Simulation summary

Calculations on Sc<sub>3</sub>Sb<sub>2</sub>Se in Immm with DFT-PBEsol yield a θ<sub>D</sub> from the mean sound velocity of 328.1 K.
Calculations on Mg<sub>2</sub>Pb<sub>2</sub>SbPAs<sub>2</sub> in P1 with hybrid DFT (HSE06) yield a ΔH<sub>f</sub> of -0.2 eV per atom.